With r2SCAN+rVV10, we obtain for a single H atom adsorbed on monolayer WS2 a shortest adatom–S bond length at the global-minimum site of 1.42 Å, a height above the topmost atom of the clean surface at the most stable adsorption site of 1.12 Å, a q_Bader at the most stable adsorption site of 0.02 e and an absolute Hirshfeld spin moment of the adatom at its most stable site of 0.12 Bohr magnetons.
With r2SCAN+rVV10, we obtain for the Ni adatom on single-layer 1T-SnS2 a shortest adatom–S bond length at the global-minimum site of 2.15 Å, a height above the topmost atom of the clean surface at the most stable adsorption site of 0.02 Å, a q_Bader at the most stable adsorption site of 0.32 e and an absolute Hirshfeld spin moment of the adatom at its most stable site of 0.00 Bohr magnetons.